Calculated properties

monoclinic Ba3BiSb (space group P2_1/c) | r2SCAN+rVV10 shifted to the HSE06 gap | long-wavelength refractive index 3.12 | high-frequency relative permittivity 9.75 | n(589 nm) 3.32 | optical anisotropy Δn in the long-wavelength limit 0.085 | birefringence Δn at 589 nm 0.343 | photon energy hν at the 1 per micron onset of direct absorption 1.14 eV
tetragonal NiAsO4 (space group I4_1md) | r2SCAN+U shifted to the HSE06 gap | long-wavelength refractive index 3.00 | high-frequency relative permittivity 8.98 | n(589 nm) 4.10 | optical anisotropy Δn in the long-wavelength limit 0.059 | birefringence Δn at 589 nm 0.168 | photon energy hν at the 1 per micron onset of direct absorption 1.55 eV